DFT results

We ran r²SCAN+rVV10 on orthorhombic Cs1 Li1 Pu2 S4 (space group #63) and found that its volume per atom is 25.8 Å3/atom.
When tetragonal In2 Ni1 Pt9 (space group #123) is calculated with r2SCAN, the volume per atom is 15.6 Å3/atom.